We ran r²SCAN on an ultrathin sheet of As2 Br2 Ti1 Zr1 and found that its computed energy gap is 0.00 eV.
When ordered CdS$_{0.25}$Se$_{0.75}$ (#123) is calculated with optB88-vdW, the computed energy gap is 0.00 eV.
We ran GGA-PBEsol on Pt1 Si1 V1 (#194) (-1.5% biaxial strain parallel to (0001)) and found that its computed energy gap is 0.00 eV.
We ran GGA-PBEsol on ZrNiSi2 (Pmc21) and found that its computed energy gap is 0.00 eV.
We ran PBE0 on ordered Ge$_{0.75}$Si$_{0.25}$ (#156) (shear strain of +3.6% between the [1$\bar{1}$00] and [0001] directions) (remark: doubtful: the step to a band edge, which was taken from another method's bands, may not hold here) and found that its computed energy gap is 1.23 eV.
When rutile HfO$_{2}$ (#136) (3 GPa) is calculated with GGA-PBE, the computed energy gap is 3.94 eV. As measured, HfO2 (phase not stated) at ambient pressure has a band gap of 5.8 eV.
We ran AM05 on Cd1 Pb1 S1 Se1 (#160) (at the lattice parameters of MgPbSSe) and found that its computed energy gap is 0.56 eV.
When In3 P2 Sb1 (#119) (3 GPa) is calculated with PBE0, the computed energy gap is 1.44 eV.
When a sheet of Sn2W2MoS10 is calculated with r²SCAN, the computed energy gap is 0.00 eV.
We ran optB88-vdW on Al2 B2 Ga1 N5 (#160) and found that its computed energy gap is 3.06 eV.
We ran HSE on an ultrathin sheet of Al1 Ge2 S5 Sb1 (biaxial strain ε$_{∥}$ = -1.6%) and found that its computed energy gap is 0.52 eV.
When Cl6 Sn1 Tl2 (#225) (-3.6% biaxial strain parallel to (001)) is calculated with r²SCAN, the computed energy gap is 2.69 eV.
We ran r²SCAN on Al2 In1 N4 Sb1 (#6) and found that its computed energy gap is 0.45 eV.
We ran GW (G0W0@PBE) on ordered Mg$_{0.5}$Zn$_{0.5}$O (#156) (16 GPa) and found that its computed energy gap is 3.29 eV. When Mg0.5Zn0.5O (alloy) is measured, the band gap is 4.5 eV (film).
We ran HSE on an ultrathin sheet of Cl2 Pb1 (biaxial strain ε$_{∥}$ = +4.5%) and found that its computed energy gap is 3.92 eV.
We ran HSE on O2 Sr1 (#139) (4 GPa) and found that its computed energy gap is 4.69 eV.